Relaxed structures from a DFT study of a free-standing (001) film of 6 cation layers cut from antipolar orthorhombic (Pbca) Hf0.5Zr0.5O2; indexed on a 10.0 × 5.2 × 5.1 Å cell, Hf and Zr in alternate planes, at +3% biaxial strain, bare

They can include metastable forms, forms that only their symmetry keeps from distorting, and reference structures, such as a clean host or a free molecule. Many lattices were held, and may come from another functional. Learned potentials proposed many of the starting structures, and made any amorphous part.

A film (12 Hf, 48 O and 12 Zr atoms), relaxed in r2SCAN+rVV10:
72
Lattice="5.3951 0 0 0 10.3246 0 0 0 29.2" pbc="T T F"
O 1.924 8.373 6.996
O 4.331 0.32 7.261
O 1.995 5.414 7.283
O 1.044 2.684 7.497
Hf 1.039 6.992 8.042
Zr 3.191 9.325 8.186
Hf 0.026 1.373 8.528
Zr 2.196 3.929 8.53
O 4.805 8.048 8.856
O 1.663 0.225 9.154
O 3.892 2.583 9.465
O 2.095 7.728 9.51
O 0.95 5.295 9.622
O 3.595 5.091 9.717
O 4.184 0.063 9.82
O 1.196 2.622 10.146
Zr 5.073 4.045 10.741
Hf 2.667 1.16 10.797
Zr 5.275 8.85 10.809
Hf 2.494 6.274 10.974
O 3.588 7.91 11.607
O 0.813 7.306 11.816
O 1.389 10.079 11.787
O 1.416 4.832 12.18
O 4.058 5.293 12.168
O 4.189 10.291 12.172
O 4.534 2.707 12.338
O 1.992 2.05 12.646
Hf 0.23 1.066 13.21
Zr 2.921 8.937 13.308
Zr 2.908 3.82 13.37
Hf 0.258 6.193 13.491
O 4.66 7.896 14.137
O 2.049 7.203 14.182
O 1.326 9.964 14.428
O 4.184 5.131 14.604
O 3.913 10.294 14.597
O 1.375 4.802 14.773
O 0.651 2.041 15.018
O 3.435 2.734 15.064
Hf 2.443 1.031 15.71
Zr 5.188 8.983 15.831
Zr 5.176 3.775 15.894
Hf 2.471 6.229 15.991
O 0.71 7.213 16.555
O 3.563 7.87 16.864
O 4.037 0.131 17.034
O 3.906 5.129 17.029
O 1.284 9.996 17.021
O 1.888 2.144 17.384
O 1.311 4.916 17.413
O 4.507 2.748 17.594
Hf 0.207 1.113 18.227
Zr 2.819 3.688 18.392
Hf 0.034 6.324 18.404
Zr 3.024 9.208 18.461
O 1.506 7.785 19.057
O 3.913 5.226 19.381
O 4.502 10.253 19.485
O 1.752 0.133 19.579
O 0.609 2.567 19.689
O 4.204 7.746 19.736
O 1.039 5.387 20.045
O 3.293 2.886 20.345
Hf 2.676 6.536 20.673
Zr 0.506 9.092 20.672
Zr 4.906 4.163 21.015
Hf 1.663 1.83 21.159
O 1.658 7.846 21.705
O 0.708 0.252 21.919
O 3.768 5.484 21.939
O 0.778 3.211 22.204

A film (12 Hf, 48 O and 12 Zr atoms), relaxed in r2SCAN+rVV10:
72
Lattice="5.3951 0 0 0 10.3246 0 0 0 29.2" pbc="T T F"
O 4.719 7.026 7.007
O 1.698 4.864 7.277
O 4.776 10.016 7.288
O 3.871 2.45 7.479
Zr 3.802 8.435 7.98
Hf 0.545 6.122 8.286
Zr 2.806 3.755 8.457
Hf 4.954 1.182 8.566
O 2.167 7.348 8.946
O 4.473 4.88 9.168
O 1.262 2.475 9.38
O 4.879 7.728 9.48
O 3.676 10.189 9.595
O 0.943 0.015 9.686
O 1.575 5.007 9.871
O 3.97 2.457 10.145
Hf 2.398 1.092 10.693
Zr 0.035 3.913 10.843
Hf 2.559 6.591 10.867
Zr 5.215 9.184 10.959
O 0.897 7.556 11.654
O 4.111 5.405 11.818
O 3.498 8.163 11.783
O 1.381 10.232 12.138
O 4.123 0.34 12.155
O 1.72 2.497 12.189
O 1.495 5.232 12.224
O 4.635 3.072 12.702
Zr 2.907 4.091 13.238
Hf 0.214 1.314 13.333
Hf 0.213 6.534 13.333
Zr 2.943 9.266 13.47
O 4.765 8.283 14.134
O 1.931 7.584 14.192
O 4.005 5.551 14.456
O 1.489 0.053 14.564
O 1.204 5.217 14.636
O 4.083 0.389 14.743
O 0.765 2.422 15.007
O 3.325 3.121 15.066
Zr 5.147 4.104 15.73
Hf 2.481 1.372 15.867
Hf 2.48 6.477 15.866
Zr 5.183 9.254 15.962
O 3.454 8.237 16.498
O 1.198 0.072 16.976
O 3.968 5.504 17.044
O 0.973 7.66 17.008
O 1.315 5.07 17.063
O 3.979 0.245 17.382
O 4.594 3.002 17.417
O 1.8 2.394 17.547
Zr 2.877 4.023 18.24
Hf 0.137 1.43 18.334
Zr 2.663 9.078 18.357
Hf 0.299 6.256 18.506
O 4.123 7.621 19.054
O 1.125 10.173 19.329
O 1.754 5.18 19.514
O 4.417 5.029 19.604
O 3.215 2.567 19.719
O 1.436 7.639 19.819
O 3.622 10.046 20.033
O 0.531 2.189 20.255
Hf 3.138 6.347 20.633
Zr 5.288 8.92 20.743
Hf 2.154 0.963 20.914
Zr 4.292 3.277 21.219
O 4.221 7.615 21.72
O 3.318 4.857 21.912
O 1.002 10.028 21.922
O 3.374 1.867 22.193

A film (12 Hf, 48 O and 12 Zr atoms), relaxed in r2SCAN+rVV10:
72
Lattice="5.3951 0 0 0 10.3246 0 0 0 29.2" pbc="T T F"
O 4.687 6.749 6.975
O 1.688 4.606 7.241
O 4.753 9.707 7.239
O 3.783 2.119 7.402
Zr 3.773 8.146 7.965
Hf 0.512 5.836 8.242
Zr 2.773 3.451 8.395
Hf 4.906 0.887 8.499
O 4.466 4.542 9.011
O 2.138 7.069 8.954
O 1.207 2.183 9.3
O 4.875 7.433 9.462
O 3.623 9.889 9.53
O 0.889 10.054 9.659
O 1.497 4.738 9.886
O 3.908 2.161 10.04
Hf 2.352 0.826 10.618
Zr 5.334 3.633 10.76
Hf 2.443 6.323 10.875
Zr 5.176 8.89 10.927
O 3.87 4.966 11.566
O 0.854 7.33 11.771
O 3.463 7.873 11.777
O 4.114 0.062 12.046
O 1.7 2.237 12.115
O 1.364 9.992 12.121
O 1.362 4.984 12.363
O 4.582 2.749 12.56
Zr 2.919 3.846 13.14
Hf 0.173 1.092 13.245
Zr 2.911 9.069 13.391
Hf 0.368 6.396 13.565
O 4.183 5.213 14.224
O 4.71 8.097 14.213
O 2.037 7.423 14.315
O 3.972 0.205 14.56
O 1.381 10.139 14.606
O 0.723 2.236 14.92
O 3.373 2.893 14.962
O 1.283 5.098 14.994
Zr 5.067 3.921 15.691
Hf 2.456 1.237 15.769
Zr 5.208 9.218 15.914
Hf 2.43 6.487 16.138
O 0.715 7.533 16.684
O 3.999 5.359 16.873
O 4.037 0.368 17.048
O 3.571 8.11 16.991
O 1.282 10.266 17.13
O 1.882 2.433 17.378
O 4.524 2.978 17.492
O 1.474 5.337 17.659
Hf 0.215 1.404 18.26
Zr 2.895 3.948 18.366
Hf 0.041 6.648 18.488
Zr 3.02 9.498 18.54
O 1.498 8.11 19.154
O 3.878 5.545 19.348
O 4.501 0.24 19.518
O 1.752 0.454 19.649
O 0.561 2.877 19.705
O 4.201 8.064 19.836
O 0.941 5.775 20.208
O 3.269 3.187 20.319
Hf 2.64 6.858 20.734
Zr 0.495 9.411 20.747
Zr 4.88 4.476 21.042
Hf 1.636 2.15 21.172
O 1.7 8.212 21.779
O 0.669 0.596 21.966
O 3.703 5.751 21.968
O 0.751 3.528 22.225

A film (12 Hf, 48 O and 12 Zr atoms), relaxed in r2SCAN+rVV10:
72
Lattice="5.3951 0 0 0 10.3246 0 0 0 29.1" pbc="T T F"
O 1.565 3.963 6.991
O 4.597 6.397 7.118
O 4.583 9.25 7.115
O 4.168 1.854 7.226
Hf 0.452 5.161 8.019
Zr 3.562 7.763 8.005
Zr 2.794 2.865 8.144
Hf 5.009 0.413 8.323
O 1.501 1.356 8.634
O 1.882 6.511 8.556
O 4.198 4.262 9.075
O 3.689 9.451 9.437
O 0.918 9.472 9.576
O 1.409 4.148 9.658
O 3.896 1.763 9.878
O 4.116 6.989 9.853
Hf 2.335 0.372 10.444
Hf 2.537 5.693 10.465
Zr 5.149 3.285 10.796
Zr 5.122 8.51 10.908
O 1.031 1.738 11.284
O 1.149 6.921 11.255
O 4.036 4.88 11.731
O 4 10.075 11.9
O 1.371 9.666 12.118
O 1.41 4.54 12.153
O 4.369 2.519 12.626
O 4.362 7.628 12.675
Hf 0.229 0.889 13.064
Hf 0.289 6.04 13.069
Zr 2.942 3.785 13.429
Zr 2.941 8.962 13.48
O 1.678 2.15 13.852
O 1.682 7.316 13.86
O 4.083 0.218 14.45
O 4.096 5.342 14.36
O 1.295 4.984 14.742
O 1.307 10.116 14.67
O 3.688 2.984 15.27
O 3.675 8.157 15.301
Hf 2.44 1.347 15.648
Hf 2.431 6.519 15.681
Zr 5.1 4.262 16.049
Zr 5.164 9.414 16.06
O 1.06 2.683 16.478
O 1.03 7.774 16.502
O 4.023 0.674 17.004
O 3.946 5.77 16.952
O 1.389 0.256 17.215
O 1.334 5.445 17.369
O 4.248 3.372 17.882
O 4.395 8.575 17.868
Hf 0.257 1.784 18.211
Hf 0.263 7.023 18.329
Zr 2.84 4.622 18.636
Zr 3.06 9.942 18.689
O 1.515 8.492 19.224
O 1.227 3.311 19.271
O 4.003 6.174 19.451
O 4.464 0.859 19.564
O 1.676 0.877 19.676
O 1.225 6.032 20.013
O 3.853 8.958 20.523
O 3.477 3.767 20.583
Hf 2.593 7.423 20.919
Zr 0.378 9.896 20.875
Hf 1.837 2.551 21.06
Zr 4.94 5.131 21.129
O 1.211 8.393 21.883
O 0.877 1.051 22.036
O 0.8 3.889 22.001
O 3.779 6.329 22.109
